First-principles data

Task: estimate the GGA-PBE result for Fe10 Nd1 Si2 (Immm).
Answer: enthalpy of formation -0.21 eV per atom

Task: estimate the SevenNet-l3i5 (machine-learned potential) result for Cu1 S2 (Pnnm) (remark: doubtful: it includes the strain energy of another functional's geometry).
Answer: enthalpy of formation -0.10 eV per atom

Task: estimate the GGA-PBEsol result for Al1 As2 In2 P1 (P3m1).
Answer: enthalpy of formation -0.26 eV per atom

Q: What does LAK give for Hg2 Li4 Ni1 Sn1 (R3m) (remark: doubtful: it includes the strain energy of another functional's geometry)?
A: The enthalpy of formation is -0.13 eV per atom.

Q: What does optB88-vdW give for SnTaS2Se2 (P3m1)?
A: The enthalpy of formation is -0.53 eV per atom.

Q: What does AM05 give for Bi1 Na1 O6 Zr2 (Fm-3m)?
A: The enthalpy of formation is -2.47 eV per atom.

Q: What does GGA-PBEsol give for Ge1 Ni1 Pt1 Si1 (P2₁/m)?
A: The enthalpy of formation is -0.55 eV per atom.

Task: estimate the PET-OMat-S (machine-learned potential) result for Cr6 Ga1 Pb1 (Pm-3).
Answer: enthalpy of formation 0.35 eV per atom

Task: estimate the GGA-PBE result for SnSiO4 (P21).
Answer: enthalpy of formation -2.00 eV per atom

Q: What does LAK give for S4 Sn1 Ti1 (C2/m) (remark: doubtful: it includes the strain energy of another functional's geometry)?
A: The enthalpy of formation is -0.92 eV per atom.

Q: What does GGA-PBEsol give for Au1 Co1 In2 (Cmmm) (remark: doubtful: it includes the strain energy of another functional's geometry)?
A: The enthalpy of formation is 0.00 eV per atom.

Q: What does MACE-MPA-0 (machine-learned potential) give for Hf1 Pd2 Se2 Te4 (P3m1) (remark: doubtful: it includes the strain energy of another functional's geometry)?
A: The enthalpy of formation is -0.46 eV per atom.

Q: What does GGA-PBEsol give for Mg3 Pb1 S2 Se2 (Cmmm)?
A: The enthalpy of formation is -1.07 eV per atom.

Task: estimate the GGA-PBE result for Nb1 O6 Sn1 Sr2 (P4/mmm).
Answer: enthalpy of formation -2.44 eV per atom

Task: estimate the PET-OMAD-S (machine-learned potential) result for Re1 Se4 Ta1 (P2/m) (remark: doubtful: it includes the strain energy of another functional's geometry).
Answer: enthalpy of formation -0.47 eV per atom

Task: estimate the PET-OMat-S (machine-learned potential) result for As2 Ga3 P1 (Cm) (Cm ordered phase).
Answer: enthalpy of formation -0.35 eV per atom

Q: What does LAK give for N1 Ti1 W1 (Pmn2₁) (remark: doubtful: it includes the strain energy of another functional's geometry)?
A: The enthalpy of formation is -0.79 eV per atom.

Task: estimate the PET-OMAD-S (machine-learned potential) result for In3 N7 Sc4 (R-3m) (43% unlike-species pairs, R-3m ordering).
Answer: enthalpy of formation -1.10 eV per atom

Task: estimate the WC result for HfZrSi2O8 (Cm) (remark: doubtful: it includes the strain energy of another functional's geometry).
Answer: enthalpy of formation -3.05 eV per atom

Q: What does LDA give for Mo1 O8 Ta1 V1 (P1) (80% unlike-species pairs, P1 ordering) (remark: doubtful: it includes the strain energy of another functional's geometry)?
A: The enthalpy of formation is -2.64 eV per atom.

Task: estimate the GGA-PBE result for Bi1 Ca2 Nb1 O6 (P4/mmm).
Answer: enthalpy of formation -2.10 eV per atom

Q: What does MACE-MPA-0 (machine-learned potential) give for Bi1 Ca4 O1 Sb1 (I4mm)?
A: The enthalpy of formation is -1.61 eV per atom.

Task: estimate the revPBE+D3(BJ) result for rock salt MgO.
Answer: enthalpy of formation -2.83 eV per atom
In the lab, it shows a formation enthalpy of -3.1188 eV/atom (periclase).

Task: estimate the PBE+D3(BJ) result for Br7 I1 Ta1 Y1 (P1).
Answer: enthalpy of formation -1.46 eV per atom